the bond scission of adsorbed Al(CH3)2Cl that gives Al(CH3)2* and Cl* on tungsten (110) was studied in r2SCAN+rVV10//rev-vdW-DF2 (remark: the same calculation in rev-vdW-DF2 missed its lab check; it probably has a faster way to split), where its intrinsic activation energy of the surface step, from the adsorbed reactant equals 0.05 eV and its E_a,app (from the gas-phase reactant) equals -2.34 eV.

Within r2SCAN+rVV10//rev-vdW-DF2, the reaction Mo((CH3)3CN)2(N(CH3)2)2* → Mo((CH3)3CN)2(CH3NCH2)(N(CH3)2)* + H* on Mo(110) precovered with 11.4 Si per nm² (1.75 nm² surface supercell) (remark: the same calculation in rev-vdW-DF2 missed its lab check on clean surfaces' barriers; the surface itself rearranges; the barrier may be too high, as the path starts above the reactants' lowest state) is found to have an intrinsic activation energy of the surface step, from the adsorbed reactant of 1.26 eV.

decomposition of adsorbed CHNH to adsorbed CH and adsorbed NH on Co/Si-terminated CoSi2(110) was studied in r2SCAN+rVV10//rev-vdW-DF2 (remark: the same calculation in rev-vdW-DF2 missed its lab check), where its intrinsic activation energy of the surface step, from the adsorbed reactant equals 0.93 eV.

the reaction CCHC* → CHC* + C* on Co(0001) was studied in r2SCAN+rVV10//rev-vdW-DF2 (remark: the same calculation in rev-vdW-DF2 missed its lab check; the barrier may be too low, as DFT didn't follow the whole path), where its intrinsic activation energy of the surface step, from the adsorbed reactant equals 1.13 eV.

Within rev-vdW-DF2, the reaction CH3C(CH2)NC(CH3)NCCH2* → CH2C(CH2)NC(CH3)NCCH2* + H* on Ni-terminated δ-Ni2Si(100) (axes b < a < c) (remark: this method missed its lab check) is found to have an intrinsic activation energy of the surface step, from the adsorbed reactant of 0.72 eV and an E_a,app (from the gas-phase reactant) of -2.85 eV.

the bond scission of adsorbed CH3N(CH3)CHO that gives CH3N(CH3)CO* and H* on copper (111) was studied in optB88-vdW//rev-vdW-DF2 (remark: the same calculation in rev-vdW-DF2 missed its lab check), where its intrinsic activation energy of the surface step, from the adsorbed reactant equals 1.19 eV and its E_a,app (from the gas-phase reactant) equals 0.45 eV.

Within optB88-vdW//rev-vdW-DF2, the reaction CCN* → CN* + C* on Ru(0001) (remark: the same calculation in rev-vdW-DF2 missed its lab check) is found to have an intrinsic activation energy of the surface step, from the adsorbed reactant of 0.93 eV.

Within RPBE//rev-vdW-DF2, the reaction SiClN(CH3)2* → N(CH3)2* + SiCl* on Si-terminated Mo3Si(110) is found to have an intrinsic activation energy of the surface step, from the adsorbed reactant of 0.62 eV.

Within optB88-vdW//rev-vdW-DF2, the dissociation of Mo(NH2)F2* into MoF2* and NH2* on Mo/N-terminated β-Mo2N(001) (remark: the same calculation in rev-vdW-DF2 missed its lab check) is found to have an intrinsic activation energy of the surface step, from the adsorbed reactant of 0.73 eV.

the reaction Rh(C2H4)2(Cp)* → Rh(C2H4)2* + (Cp)* on Rh(111) precovered with 12.7 H per nm² (1.57 nm² surface supercell) was studied in RPBE//rev-vdW-DF2 (remark: DFT didn't follow the whole path; the saddle is mainly another motion than the bond's breaking; the reactant is unbound in this method, so this means little), where its intrinsic activation energy of the surface step, from the adsorbed reactant equals 0.65 eV.

the reaction cyclo[CH2CH2CH2CH2CH]* → cyclo[CH2CH2CH2CHCH]* + H* on Al-terminated Al3Ta(110) was studied in rev-vdW-DF2 (remark: this method missed its lab check), where its intrinsic activation energy of the surface step, from the adsorbed reactant equals 1.04 eV.

the reaction PO* → O* + P* on Ir(111) was studied in r2SCAN+rVV10//rev-vdW-DF2 (remark: the same calculation in rev-vdW-DF2 missed its lab check), where its intrinsic activation energy of the surface step, from the adsorbed reactant equals 1.64 eV.